First-principles data

According to PBEsol, Mg at an interstitial site in beta-trisilicon tetranitride (defect charge of +2) (remark: rough, as an atom is too loosely held to be harmonic) has a radial force constant k_r between Mg and each of its 6 nearest N neighbours of -0.7 eV/Å².